Computed values

With PBEsol ΔSCF on r²SCAN geometries, we obtain for an added Si atom (bonded to 4 O at 1.62 to 1.68 Å; 3.4 Å into the amorphous HfO2 from the electrode's outer plane) at Si on Hf's site (3.4 Å into the amorphous HfO2 from the electrode's outer plane) in a stack of a-HfO2/a-SiO2 capacitor with TiN(001) top and bottom electrodes and an extra 1.7 O atoms per nm² (remark: atoms' shifts narrowly missed their lab check; one small model of the interface; includes a wider rearrangement of the stack; the oxide's binding energies are probably too high) a Si 2p XPS peak position in binding energy (EF = 0, calibrated to one measured peak) of 102.84 eV.
With binary-encounter-Bethe (BEB) theory on Hartree-Fock orbitals with an ωB97M-V threshold, we obtain for gaseous GeMe(CF3) (name: methyl(trifluoromethyl)germanium) (remark: not checked against measurements) a peak electron-impact total ionization cross section (TICS) of 10.1 Å² and an electron energy at which the ionization cross section peaks of 89 eV.
Calculations on an inhibitor layer of hexafluoroacetylacetone (enol) (bound by Hhfac → C5HO2F6* + ½ H2) on clean TiN(100) (surface cell area 1.78 nm², 0.6 molecules nm⁻²) with r²SCAN+rVV10 yield a work function of 3.55 eV.
Calculations on the reaction Si2Cl6 → Si(SiCl3)Cl2* + Cl* on pristine Cu(111) (slab cell with a surface area of 0.88 nm²) with optB88-vdW//r²SCAN+rVV10 (remark: r2SCAN+rVV10 missed its lab check on barriers; a lower, reacted state exists) yield an Ea from the adsorbed state of 0.81 eV.
Calculations on a Ga atom (bonded to 5 O at 1.85 to 2.13 Å) in a-InGaZnO (In:Ga:Zn = 4:1:1) (quenched sample no. 4, free of defects) with r²SCAN with semicore states (remark: such values missed their lab check; a learned potential made the glass; the sign means little, as η is near 1) yield a ⁷¹Ga quadrupolar coupling constant C_Q of 15.1 MHz.
With r²SCAN+rVV10, we obtain for Pt(MeCp)Me3 adsorbed on 4H-SiC(0001), with one OH on each top Si atom (not dissociated, surface concentration 1.02E14 cm-2) (remark: an idealized termination) a minimum nonbonded H(ads)···O(surf) distance of 2.35 Å.
Calculations on the H–vacancy complex (H_i–V_Si) in zinc-blende SiGe (an ordered alloy, charge -2, spin 1/2, about Cs symmetry, nucleus: Si with 4 Ge at 2.40 to 2.43 Å, 4.47 Å from the atom with the most spin, mean of 2 alike) with HSE06 (remark: rough, as it's sensitive to the k-mesh; the isotropic part lacks core polarization) yield a weakest principal silicon-29 hyperfine coupling of -6.89 MHz, a ²⁹Si principal hyperfine coupling constant (intermediate in magnitude) of -6.96 MHz and a largest-magnitude principal value of the ²⁹Si hyperfine tensor of -11.6 MHz.
With transition-state theory on HSE06-D3(BJ)//r²SCAN+rVV10, we obtain for the reaction O-H* + PCl3 → O-PCl2* + HCl on amorphous Al2O3 surface with an OH density of 7.2 nm⁻² (lateral cell area 1.11 nm², under 10 Pa of gas) (remark: not checked against measurements; one patch of a glass that a learned potential made; other bonds change too; the slab has a lower form) an activation energy from the local Arrhenius slope for gaseous product desorption at 250 °C of 0.43 eV and a log10[k_des(product) (s⁻¹)] at 250 °C of 10.8.
With ωB97M-V//ωB97X-D3(BJ), we obtain for gaseous SnI3 (name: tin triiodide) an E(cation, optimized) − E(cation, neutral geometry) of -0.71 eV and a ΔE for anion relaxation from the neutral equilibrium structure of -0.75 eV.
Calculations on the reaction RhH(PF3)4(g) + 23/2 CH3CH(CH3)OH(g) → Rh(s) + 23/2 CH3C(CH3)O(g) + 4 PH3(g) + 12 HF(g) with RPBE//rev-vdW-DF2 (remark: this method missed its lab check, putting depositions too far uphill) yield a reaction energy (electronic) of 12.38 eV, a ΔG at 200 °C with each gas at 1 bar of -1.26 eV, a ΔG at 300 °C with each gas at 1 bar of -3.67 eV and a ΔG at 400 °C with each gas at 1 bar of -6.09 eV.
Calculations on inward hopping of H at the Si termination of NiSi2(111) (H coverage 2.0 atoms/nm², from the most stable surface site to the most stable subsurface site up to 2.58 Å deep) with BEEF-vdW on rescaled rev-vdW-DF2 geometries (remark: not checked against measurements) yield an overall ΔE‡ (no ZPE correction) of 1.78 eV.
Calculations on the reaction O-H* + HfI4 → O-HfI3* + HI at a full inhibitor layer of bis(dimethylamino)dimethylsilane (bound by SiMe2(NMe2)2 + H* → SiC4H12N* + C2H7N; 1.7 per nm²) on amorphous HfO2 surface with an OH density of 6.7 nm⁻² (lateral cell area 1.19 nm², under 10 Pa of gas) with transition-state theory on r²SCAN+rVV10 (remark: not checked against measurements; includes a rearrangement of the surface; one patch of a glass that a learned potential made; other bonds change too; with estimated vibrations) yield an activation energy from the local Arrhenius slope for gaseous product desorption at 250 °C of 0.37 eV, a log10 of the attempt frequency for desorption of the volatile product in s⁻¹ at 250 °C of 15.5 and a log10[k_des(product) (s⁻¹)] at 250 °C of 11.9.
Calculations on an isolated pair of neutral P and Cs atoms (lowest electronic state found, relative to the separate atoms) with scalar-relativistic CCSD(T) (remark: not checked against measurements) yield an interaction potential at an internuclear distance of 1 Å of 162.9 eV, an interaction potential at an internuclear distance of 1.1 Å of 113.4 eV, an interaction potential at an internuclear distance of 1.2 Å of 78.47 eV, an interaction potential at an internuclear distance of 1.3 Å of 53.64 eV, an interaction potential at an internuclear distance of 1.4 Å of 36.21 eV and an interaction potential at an internuclear distance of 1.5 Å of 24.22 eV.
Calculations on one CO molecule in a-SiCN:H (21 at.% H, Si46N32C26H28) (lowest-energy site in one cell, centered 2.3 Å from the nearest atom of the pristine glass, shortest contact O–H 2.40 Å) with PBE0-D3(BJ) on r²SCAN+rVV10 geometries (remark: not checked against measurements; the glass is a bond-switching model; bonds of the glass change; for the intact gas, which may also react with the glass; counted from a lower form of the glass) yield a solution energy (relative to the free gas, negative if bound) of -0.36 eV.
With HSE06 + Boltzmann transport with a constant relaxation time, we obtain for D019 Ni3Sn (relaxed using the r2SCAN functional) (remark: the same calculation in r2SCAN missed its lab check on Hall coefficients for a constant mean free path; the mean Hall coefficient's sign depends on the scattering that is assumed; so anisotropic that a polycrystal's value can lie far from the mean) a normal Hall coefficient at 295 K (low field along a, negative for n-type conduction) of -0.410 ×10⁻¹⁰ m³/C, an ordinary weak-field Hall coefficient at 295 K with the field along the c axis (negative for electron-like carriers) of -1.42 ×10⁻¹⁰ m³/C and an ordinary Hall coefficient R0 in the weak-field limit at 295 K, averaged over directions (negative for electron-like carriers) of -0.745 ×10⁻¹⁰ m³/C.
Calculations on an O atom (bonded to 2 In and 2 Zn; 3.33 Å from the defect) at an O vacancy holding one H (charge -1; as H on metal; the missing O was bonded to 2 In and 1 Ga; nearest metals Ga at 1.9 Å, In at 2.0 Å, In at 2.2 Å, Zn at 3.3 Å and Zn at 3.4 Å) in amorphous InGaZnO4 of low density (4.75 g/cm³) with r2SCAN (remark: not checked against measurements; a learned potential made the glass; the structure isn't a minimum in HSE06; metals trap two of the electrons, and in HSE06 such forms are almost never as stable as charge +1; without the cell's charged background, about 0.2 eV higher per unit of positive charge; with the core hole its sign may differ) yield an initial-state O 1s binding energy relative to the average for oxygen in the defect-free film of -0.55 eV and an initial-state O 1s core-level shift (CLS) from the same atom's binding energy in the pristine structure of -0.29 eV.
Calculations on an interstitial Cu atom (Cu_i) in gallium mononitride (charge +1, atom: N with 4 Ga at 1.94 to 2.05 Å and 1 Cu at 2.00 Å, 2.0 Å from the defect) with PBEsol ΔSCF on r²SCAN geometries (remark: such values missed their lab check) yield a N 1s core-electron binding energy shift (ΔCEBE) relative to the pristine lattice of 0.56 eV.
Calculations on the reaction Hf(OtBu)4 → Hf(OtBu)3* + OtBu* (Hf(OtBu)4 = tetrakis(tert-butoxo)hafnium) at a full inhibitor layer of trimethoxy(propyl)silane (bound by Si(nPr)(OMe)3 → SiC5H13O2* + CH2O* + ½ H2; 2.0 per nm²) on bare W(110) (1.48 nm² cell) with rev-vdW-DF2//r²SCAN+rVV10 (remark: not checked against measurements; from a constrained structure, not a true saddle; the inhibitors move aside, over an unknown barrier) yield a ΔE‡ relative to the separated reactants of 3.91 eV, an Ea from the adsorbed state of 4.81 eV and a ΔETS = ETS(with inhibitor) − ETS(without inhibitor), best site on each surface of 6.14 eV.
Calculations on an O atom (bonded to 3 In and 1 Ga at 1.86 to 2.32 Å) in a-InGaZnO (In:Ga:Zn = 10:1:1) (quenched sample no. 1, free of defects) with LAK on r²SCAN geometries (remark: such values missed their lab check; a learned potential made the glass) yield a C_Q(¹⁷O) of -2.42 MHz.
Calculations on the splitting of surface-bound CH3CH2CH2CH2 into surface-bound CH3CH2CH2CH and one hydrogen adatom on the nickel/silicon-terminated (010) face of NiSi (b the shortest axis, c the longest) with optB88-vdW//rev-vdW-DF2 (remark: the same calculation in rev-vdW-DF2 missed its lab check) yield an activation energy from the adsorbed reactant of 1.40 eV.
With r²SCAN+rVV10, we obtain for the reaction AsH3(g) → AsH2* + H* (dissociative adsorption) at the two atoms of one dimer (bare As and bare As) on clean β2(2×4) reconstruction of GaAs(001) (top dimer, 2.55 nm² surface cell) (remark: this method missed its lab check on barriers; a higher saddle may lie on the way; the adsorbed state is at another site) an activation barrier from the adsorbed state of 2.34 eV.
With r²SCAN+rVV10, we obtain for the reaction PH2C(CH3)3(g) → PHC(CH3)3* + H* (dissociative adsorption) at the two atoms of one dimer (bare Si and bare Si) on bare Si(001)-2×1 surface (lateral cell area of 2.36 nm²) a R(P-Si) in the transition-state geometry, new bond of 2.29 Å, a R(H-Si) in the transition-state geometry, new bond of 1.96 Å, a transition-state interatomic distance of the P–H bond broken in the reaction of 1.60 Å and a νi(TS), lower bound of 835 cm-1.
Calculations on a Ga atom (bonded to 4 O; 3.09 Å from the defect) at an O vacancy holding one H (charge +1; as H on metal; the missing O was bonded to 3 Ga; nearest metals Ga at 1.8 Å, Ga at 1.8 Å, Ga at 2.6 Å, Ga at 3.1 Å and Ga at 3.4 Å) in amorphous Ga2O3 with r2SCAN (remark: such values missed their lab check; a learned potential made the glass) yield a ⁷¹Ga quadrupolar coupling constant C_Q of -13.1 MHz and a quadrupolar asymmetry of 0.57.
Calculations on N-substituted o-ZrO2 (Pca2₁, polar) with N on 3.12% of anion sites and compensating vacancies on 1.56% of O sites (+2% biaxially strained single-domain (111) film, Zr32O61N2 cell, axes 1 and 3 along the long axis and the fluorite-referenced polarization, respectively) with r²SCAN+rVV10 (remark: not checked against measurements) yield an effective thin-film piezoelectric coefficient d33,f (substrate-clamped, along the surface normal) of 0.22 pm/V.